Computed values

When HfRuRhGa (F4̄3m) is calculated with DFT (r2SCAN), the bulk modulus is 216 GPa.
When Sc₂HfCuAu₂Zn₃ (Amm2) is calculated with DFT (r2SCAN), the mean Bader basin volume (Sc) is 11.1 Å³, the mean Bader basin volume (Hf) is 14.5 Å³, the mean Bader basin volume (Cu) is 16.6 Å³, the mean Bader basin volume (Au) is 26.3 Å³ and the mean Bader basin volume (Zn) is 16.5 Å³.